{"compound": "noncentrosymmetric orthorhombic Pca2₁ polymorph of ZrO2", "system": "(111) growth plane, -2% biaxial strain", "method": "DFT-PBEsol", "remark": "not checked against measurements", "mean static permittivity (at fixed strain)": 25.0, "static permittivity normal to the film (at fixed strain)": 26.3, "mean optical permittivity": 5.53, "static permittivity along the long axis a (at fixed strain)": 21.5, "static permittivity along b (at fixed strain)": 26.8, "static permittivity along the polar axis c (at fixed strain)": 26.7}